{"formula": "GaAsS₄", "sg": "I4̄", "xc": "r2SCAN+D4", "volume [Å3/atom]": 23.4}
{"formula": "W2P3", "sg": "P63/mmc", "xc": "vdW-DF-cx", "volume [Å3/atom]": 15.6}